Within rev-vdW-DF2, CH2CHCHCH2 adsorbed on Ir(111) is found to have a shortest adsorbate-to-substrate C–Ir bond distance of 2.13 Å and a longest intra-adsorbate C-C bond length of 1.49 Å.